When a (110) film of IrTaTi$_2$ (about 9 Å thick, with Co for the outermost Ir) is calculated with PBEsol, the density of states within about 0.2 eV of the Fermi level is 0.959 states/eV per atom.
When a (10-10) film of Pd$_3$Ta (about 14 Å thick ({10-10} on the underlying hexagonal axes)) is calculated with PBEsol, the density of states within about 0.2 eV of the Fermi level is 0.605 states/eV per atom.
We ran HSE06 on a (10-10) film of SnMn$_3$ (about 9 Å thick) and found that its density of states within about 0.2 eV of the Fermi level is 0.449 states/eV per atom, its spin polarisation near the Fermi level is -29.67 % and its largest spin moment on one atom is 3.860 μB.
We ran HSEsol on the (10-10) surface of Nb2Co3Al (P63/mmc) (12.6 Å film) and found that its density of states within about 0.2 eV of the Fermi level is 0.688 states/eV per atom.